First-principles data

| crystal | symmetry | functional | result |
|---|---|---|---|
| AcAlO₃ | #221 | r²SCAN | mean atomic volume 12 Å3/atom |
| NiAgSr₃O₅ | #44 | r²SCAN | maximum on-site magnetic moment 1.38 μ_B; J_s 0.00 T; energy by which FM order is favored over the best competing order -41 meV per magnetic atom |